DFT results

r²SCAN run on amorphous InGaZnO4 (cooled at 3 K/ps), In atom (bonded to 6 O; 3.63 Å from the defect) at an O vacancy holding two H (charge +2; as one H on metal and a hydroxyl; the missing O was bonded to 2 In and 1 Ga; nearest metals Ga at 1.9 Å, In at 2.0 Å, In at 2.3 Å, Ga at 3.3 Å and Zn at 3.6 Å) (remark: such values missed their lab check, which had only other elements; a learned potential made the glass) finished: ¹¹⁵In nuclear quadrupole coupling constant (C_Q) = 197 MHz, quadrupolar asymmetry parameter η_Q = 0.63
r²SCAN run on amorphous In-Ga-Zn-O (In:Ga:Zn = 4:2:3), In atom (bonded to 5 O at 2.03 to 2.19 Å), quenched sample no. 4, free of defects (remark: such values missed their lab check, which had only other elements; a learned potential made the glass; the sign means little, as η is near 1) finished: ¹¹⁵In nuclear quadrupole coupling constant (C_Q) = 347 MHz, quadrupolar asymmetry parameter η_Q = 0.90